Simulation summary

Within r²SCAN, disilver hydrogen phosphate (Ag₂HPO₄) in P3₁12 (remark: has imaginary modes; without LO-TO splitting) is found to have a highest optical phonon frequency at Γ of 1354 cm-1.